Q: What does BLYP give for trigonal strontium lanthanum zinc silicide (SrLaZn2Si2) (space group P-3m1) (remark: without LO-TO splitting)?
A: The maximum zone-center phonon frequency (no LO-TO splitting) is 300 cm-1.

Task: estimate the MACE-MPA-0 (machine-learned potential) result for Au2GeO3 (space group Imm2) (remark: without LO-TO splitting).
Answer: maximum zone-center phonon frequency (no LO-TO splitting) 644 cm-1

Task: estimate the PBEsol result for orthorhombic Al3InNSb3 (space group Pmm2) (remark: without LO-TO splitting).
Answer: maximum zone-center phonon frequency (no LO-TO splitting) 363 cm-1

Task: estimate the SevenNet-0 (machine-learned potential) result for BaCdAsF (space group P4/nmm) (remark: without LO-TO splitting).
Answer: maximum zone-center phonon frequency (no LO-TO splitting) 249 cm-1

Q: What does EAM (force field) give for AlAg2Cu5 (space group C2/m) (remark: without LO-TO splitting)?
A: The maximum zone-center phonon frequency (no LO-TO splitting) is 260 cm-1.

Q: What does PBEsol give for tetragonal lutetium zirconium titanium germanide (LuZr4TiGe4) (space group P4/m) (remark: without LO-TO splitting)?
A: The maximum zone-center phonon frequency (no LO-TO splitting) is 254 cm-1.

Q: What does MACE-MPA-0 (machine-learned potential) give for BaZnGa2 (space group Cmcm) (remark: without LO-TO splitting)?
A: The maximum zone-center phonon frequency (no LO-TO splitting) is 186 cm-1.

Q: What does Stillinger-Weber (force field) give for Zn7S5SeTe (space group R3m) (remark: without LO-TO splitting)?
A: The maximum zone-center phonon frequency (no LO-TO splitting) is 454 cm-1.

Q: What does MACE-MPA-0 (machine-learned potential) give for hexagonal zirconium chromium aluminum nitride (Zr4CrAlN2) (space group P-6m2) (remark: without LO-TO splitting)?
A: The maximum zone-center phonon frequency (no LO-TO splitting) is 414 cm-1.

Q: What does PBEsol give for orthorhombic tungsten carbide (W3C) (space group Pnma) (remark: without LO-TO splitting)?
A: The maximum zone-center phonon frequency (no LO-TO splitting) is 684 cm-1.

Q: What does MACE-MPA-0 (machine-learned potential) give for tetragonal lanthanum rhodium indium germanide (La2RhIn4Ge2) (space group I4/mmm) (remark: without LO-TO splitting)?
A: The maximum zone-center phonon frequency (no LO-TO splitting) is 183 cm-1.

Task: estimate the PBEsol result for tetragonal lead scandium oxide (Pb3Sc2O6) (space group I4/mmm) (remark: without LO-TO splitting).
Answer: maximum zone-center phonon frequency (no LO-TO splitting) 597 cm-1

Q: What does SevenNet-l3i5 (machine-learned potential) give for tetragonal intermetallic Hf2VAl (space group P4/mmm) (remark: without LO-TO splitting)?
A: The maximum zone-center phonon frequency (no LO-TO splitting) is 245 cm-1.

Q: What does r2SCAN give for hexagonal intermetallic LuIrAl (space group P-62m) (-3.6% biaxial strain in the (0001) plane, other dimensions held) (remark: without LO-TO splitting)?
A: The maximum zone-center phonon frequency (no LO-TO splitting) is 383 cm-1.

Task: estimate the PET-OMat-S (machine-learned potential) result for tetragonal intermetallic Mg2Pt9Au (space group P4/mmm) (remark: without LO-TO splitting).
Answer: maximum zone-center phonon frequency (no LO-TO splitting) 279 cm-1

Q: What does PBEsol give for α-UNa2O4 (+1.5% shear strain between [010] and [100]) (remark: without LO-TO splitting)?
A: The maximum zone-center phonon frequency (no LO-TO splitting) is 747 cm-1.

Q: What does EAM (force field) give for orthorhombic intermetallic NiAl3 (space group Pmmm) (+1.6% biaxial strain in the (001) plane) (remark: without LO-TO splitting)?
A: The maximum zone-center phonon frequency (no LO-TO splitting) is 381 cm-1.

Q: What does PBEsol give for tetragonal intermetallic Co2Ni3 (space group I4/mmm) (remark: without LO-TO splitting)?
A: The maximum zone-center phonon frequency (no LO-TO splitting) is 293 cm-1.

Q: What does SevenNet-0 (machine-learned potential) give for MgCd2Zn6 (space group C2/m) (remark: without LO-TO splitting)?
A: The maximum zone-center phonon frequency (no LO-TO splitting) is 206 cm-1.

Q: What does PET-OMat-S (machine-learned potential) give for trigonal intermetallic Al3NiPt (space group P3m1) (remark: without LO-TO splitting)?
A: The maximum zone-center phonon frequency (no LO-TO splitting) is 370 cm-1.

Task: estimate the rVV10 result for triclinic C5H3ClN2O2 (space group P1) (at 8 GPa) (remark: without LO-TO splitting).
Answer: maximum zone-center phonon frequency (no LO-TO splitting) 3209 cm-1

Task: estimate the PBEsol result for orthorhombic intermetallic Hf2Zr4MnSn2 (space group Amm2) (remark: without LO-TO splitting).
Answer: maximum zone-center phonon frequency (no LO-TO splitting) 224 cm-1

Q: What does PBEsol give for orthorhombic intermetallic NbAu (space group Pnma) (remark: without LO-TO splitting)?
A: The maximum zone-center phonon frequency (no LO-TO splitting) is 213 cm-1.

Task: estimate the rVV10 result for monoclinic C28H20N2O2S2 (space group P2_1/c) (at 1.5 GPa) (remark: without LO-TO splitting).
Answer: maximum zone-center phonon frequency (no LO-TO splitting) 3181 cm-1

Q: What does MACE-MPA-0 (machine-learned potential) give for cubic intermetallic NbCoPtAl (space group F-43m) (remark: without LO-TO splitting)?
A: The maximum zone-center phonon frequency (no LO-TO splitting) is 258 cm-1.

Task: estimate the PET-OMat-S (machine-learned potential) result for trigonal intermetallic TaWAl10 (space group P312) (remark: without LO-TO splitting).
Answer: maximum zone-center phonon frequency (no LO-TO splitting) 374 cm-1

Task: estimate the PET-MAD-S 1.6 (machine-learned potential) result for GePbC (space group I41md) (remark: without LO-TO splitting).
Answer: maximum zone-center phonon frequency (no LO-TO splitting) 667 cm-1

Q: What does HSE06+D3(BJ) give for triclinic C8H9N3O2Se2 (space group P-1) (remark: without LO-TO splitting)?
A: The maximum zone-center phonon frequency (no LO-TO splitting) is 3250 cm-1.

Task: estimate the SevenNet-l3i5 (machine-learned potential) result for hexagonal intermetallic PtNi15 (space group P-6m2) (remark: without LO-TO splitting).
Answer: maximum zone-center phonon frequency (no LO-TO splitting) 294 cm-1

Q: What does PET-OMAD-S (machine-learned potential) give for trigonal Cd3PbSSe3 (space group P3m1) (remark: without LO-TO splitting)?
A: The maximum zone-center phonon frequency (no LO-TO splitting) is 205 cm-1.

Task: estimate the PET-OMat-S (machine-learned potential) result for tetragonal intermetallic Mo2Cu3 (space group P4/nmm) (remark: without LO-TO splitting).
Answer: maximum zone-center phonon frequency (no LO-TO splitting) 250 cm-1

Task: estimate the SevenNet-l3i5 (machine-learned potential) result for rhombohedral lithium potassium lead chloride (LiKPb2Cl6) (space group R3) (remark: without LO-TO splitting).
Answer: maximum zone-center phonon frequency (no LO-TO splitting) 217 cm-1